{"compound": "Cd3Zn3S2Se4", "space_group": "P3m1, trigonal", "method": "vdW-DF3-opt1", "formation energy [eV atom⁻¹]": -0.67}